{"formula": "InGaZnO₄ quenched into the amorphous state at 3 K ps⁻¹", "case": "Ga atom (with a share of the trapped electrons; neighbours O at 1.89, 1.91 and 1.95 Å; nearest metal Ga at 2.57 Å; 1.49 Å from the defect) at an O vacancy (charge 0; the missing O was bonded to 1 In and 2 Ga; nearest metals Ga at 1.5 Å, Ga at 1.7 Å, In at 2.4 Å, In at 3.2 Å and Ga at 3.6 Å)", "xc": "r2SCAN ΔSCF", "remark": "not checked against measurements; a learned potential made the glass", "core-level Ga 2p binding-energy shift (relative to its element's mean in the defect-free film) [eV]": 0.09}
{"formula": "amorphous Ga₂O₃", "case": "Ga atom (with a share of the trapped electrons; neighbours O at 1.88, 1.96, 1.97 and 2.18 Å; nearest metal Ga at 2.41 Å; 3.43 Å from the defect) at interstitial H (charge -1; as a hydroxyl; nearest metals Ga at 2.2 Å, Ga at 2.7 Å, Ga at 3.0 Å, Ga at 3.2 Å and Ga at 3.3 Å)", "xc": "LAK ΔSCF on r2SCAN geometries", "remark": "not checked against measurements; a learned potential made the glass; metals trap two of the electrons, and in HSE06 such forms are almost never as stable as charge +1; includes a lasting rearrangement of the glass; without the cell's charged background, about 0.2 eV higher per unit of positive charge", "core-level Ga 2p binding-energy shift (relative to its element's mean in the defect-free film) [eV]": -0.91}